* hydroxylated monoclinic HfO2(001), with 7.6 bridging OH per nm², surface O atom (bonded to O and 3 Hf; 3.4 Å below the adsorbate-free surface's top heavy atom) beside reacted F2 (split into 2 × F (on Hf)), coverage 0.95 per nm²: r2SCAN ΔSCF on r2SCAN+rVV10 geometries (remark: its lab check passed, but had no case like this; other products may be lower; less sure, as electrons probably drifted into a level that the hole pulls down) core-level O 1s binding energy (from the vacuum level of the adsorbate-free surface, calibrated to one measured line) 537.96 eV, core-level O 1s binding-energy shift (relative to the substrate's own line) 2.66 eV, final-state (screening) part of the O 1s shift (relative to the substrate's own line) 0.15 eV